Computed values

Calculations on 1L-GeS in the SnS-type phase (at -4% biaxial strain, uniform polarization reversal at fixed lattice) with r2SCAN+rVV10 (remark: not checked against measurements; the gap closes away from the polar form, so it's sensitive to the k-mesh) yield a switching energy barrier of 491.72 meV per 4-atom cell. Calculations on 1L-SnTe in the SnS-type phase (at +2% strain along the armchair axis with the other axis held, uniform polarization reversal at fixed lattice) with DFT (r2SCAN) (remark: not checked against measurements) yield a switching energy barrier of 61.59 meV per 4-atom cell.